DFT results

DFT (r2SCAN) gives Li4CuTiSi2O9 (space group P4mm) a density of 3.14 g/cm3 and an atomisation energy per atom of 5.50 eV atom⁻¹.
PBEsol against the same mixture relaxed again predicts that CuNiF7 (space group P-1) (compare: mixture) has a formation energy with respect to competing phases (PBEsol) of 9 meV per atom.